At the r2SCAN level, the MoSi2(103) surface Mo vacancy (C11b, Mo/Si-terminated) (bulk-terminated surface) (remark: this method missed its lab check on pure metals' adatoms; may include the magnetism of the slab's underside; uses lower magnetic states in which it wasn't relaxed; this ideal face wouldn't be stable in equilibrium) shows a migration barrier (along [010]) of 2.43 eV and a migration barrier counted from the lowest metastable state on its path (along [010]) of 1.85 eV.
According to optB86b-vdW on r2SCAN geometries, Ta migration by the interstitial mechanism in ZrSi2 in Cmcm (axes c < a < b) (remark: not checked against measurements) has a migration barrier (along [100]) of 2.01 eV, a migration barrier (within the (010) plane) of 2.06 eV, a upper bound on the migration barrier (in all three dimensions) of 4.94 eV and a solution energy at the highest saddle (against bulk Ta) of 4.80 eV.